crystal & symmetry & system & theory & remark & ΔHf [eV per atom] & experiment \\
\hline
ordered InSb0.2As0.8 & Cm & - & SevenNet-l3i5 (machine-learned potential) & - & -0.20 & - \\
Al2 Ca1 O8 Si2 & P-3c1 & - & MACE-MPA-0 (machine-learned potential) & - & -3.17 & Al2 Ca1 O8 Si2 (P-1): formation enthalpy = -4223.7 kJ/mol (298 K) \\
As2 Nb1 Sc1 & P-6m2 & - & DFT (PBEsol) & - & -0.96 & - \\
Cd1 Cl8 Cu6 & Fm-3m & - & DFT (PBE) & - & -0.39 & - \\
ThCr2Si2-type BaPd2As2 & I4/mmm & started as I4/mmm & PW91 & doubtful: it includes the strain energy of another functional's geometry & -0.73 & - \\
Zn3 Zr1 & Pm-3m & - & DFT (LDA) & - & -0.27 & - \\
C4 Co10 Nb5 Ta1 & P4/m & - & DFT (PBE) & - & -0.04 & - \\
Ru2NiAg & R-3m & - & DFT (LDA) & doubtful: it includes the strain energy of another functional's geometry & 0.37 & - \\
In3Ga3AsSb5 & Cm & - & DFT (LDA) & doubtful: it includes the strain energy of another functional's geometry & -0.10 & - \\
Co2 F10 Mg1 Zn1 & C2 & - & DFT (r2SCAN) & - & -2.58 & - \\
TiNiAl2 & I4/mmm & - & DFT (PBEsol) & doubtful: it includes the strain energy of another functional's geometry & -0.32 & - \\
C5 Hf5 O2 & C2/m & - & MACE-MPA-0 (machine-learned potential) & - & -1.31 & - \\
Mo1 S8 Sn3 & R-3m & - & DFT (r2SCAN) & - & -0.46 & - \\
Al1 B3 N3 P1 & P3m1 & - & r2SCAN+rVV10 & doubtful: it includes the strain energy of another functional's geometry & -0.26 & - \\
Pb3Ge2 & R-3m & - & DFT (r2SCAN) & doubtful: it includes the strain energy of another functional's geometry & 0.32 & - \\
As1 Ni1 Te1 & Immm & - & vdW-DF-C09 & - & 0.05 & - \\
C1 Co5 Ge3 & P63/mcm & - & DFT (PBE) & - & -0.02 & - \\
Co1 Ge6 Ni1 Ru1 & C2/m & - & LAK & doubtful: it includes the strain energy of another functional's geometry & 0.05 & - \\
Ga3NPAs & P3m1 & - & DFT (PBE) & doubtful: it includes the strain energy of another functional's geometry & -0.13 & - \\
ordered In0.5Ga0.5Se & P-6m2 & - & PBE+D3 & - & -0.58 & - \\
TiZr2S4Se2 & P-3m1 & - & optB88-vdW & doubtful: it includes the strain energy of another functional's geometry & -1.53 & - \\
NbWCo6 & P-6m2 & - & r2SCAN+rVV10 & doubtful: it includes the strain energy of another functional's geometry & 0.03 & - \\
As3 In6 P1 Sb2 & P3m1 & - & revPBE & doubtful: it includes the strain energy of another functional's geometry & -0.01 & - \\
Na1 P1 S3 & C2/m & - & DFT (PBE) & - & -0.59 & - \\
Al3 Ba2 La1 O9 & P-3m1 & - & revPBE & doubtful: it includes the strain energy of another functional's geometry & -2.66 & - \\
Se3 Sn1 Sr1 & P63mc & - & r2SCAN+rVV10 & - & -0.97 & - \\
Cu1 In1 P4 Sn2 & I-4 & - & SCAN & doubtful: it includes the strain energy of another functional's geometry & -0.14 & - \\
CaMg4Hf & P-6m2 & - & DFT (PBEsol) & doubtful: it includes the strain energy of another functional's geometry & 0.14 & - \\
I1 Na3 S1 & Pm-3m & started as R32 & DFT (PBE) & - & -1.16 & - \\
La1 Li1 O8 W2 & I-4 & - & DFT (r2SCAN) & doubtful: it includes the strain energy of another functional's geometry & -2.71 & - \\
Sn2SiGeO8 & Pm & - & DFT (r2SCAN) & doubtful: it includes the strain energy of another functional's geometry & -2.06 & - \\
Ta2NbWC4 & R3m & - & PET-MAD-S 1.6 (machine-learned potential) & - & -0.49 & - \\